Computed values

aqueous species Co(CH5N)(H2O)5²⁺, octahedral, quartet, ligand bound by 1 amine N; ligand, in any protonation state: methylamine; B3LYP-D4/C-PCM with no outer waters; bond length from Co to the ligand's amine N 2.119 Å; shortest bond length from Co to water 2.132 Å; longest bond length from Co to water 2.153 Å